Calculated properties

According to HSE06 on r²SCAN geometries, an O atom (bonded to 2 In and 1 Zn; 2.28 Å from the defect) at an O vacancy holding two H (charge +2; as one H on metal and a hydroxyl; the missing O was bonded to 2 In and 1 Ga; nearest metals Ga at 1.9 Å, In at 2.0 Å, In at 2.3 Å, Ga at 3.3 Å and Zn at 3.6 Å) in a-InGaZnO4 obtained at a quenching rate of 3 K ps⁻¹ (remark: such values missed their lab check; a learned potential made the glass) has an electric quadrupole coupling constant C_Q of the O-17 nucleus of 4.35 MHz.